Computed values

Task: estimate the ωB97M-V/SMD//B3LYP-D4 result for HO2⁻-induced Si–O scission in Si(OH)2F-OSiH3 (a cluster mimicking SiO2) in aqueous medium via a pathway that preserves the reagent's O–O bond (3 additional explicit water molecules, 1 M etchant, associative mechanism) (remark: this method missed its lab check).
Answer: Gibbs energy of the reactant complex relative to the separated reactants (25 °C) -27.0 kJ/mol, Gibbs energy of the first transition state relative to the separated reactants (Si-O forms, 25 °C) 5.6 kJ/mol, Gibbs energy of the intermediate relative to the separated reactants (adduct, 25 °C) -23.1 kJ/mol, Gibbs energy of the second transition state relative to the separated reactants (Si-O breaks, 25 °C) 39.1 kJ/mol and Gibbs energy of the product complex relative to the separated reactants (25 °C) 1.7 kJ/mol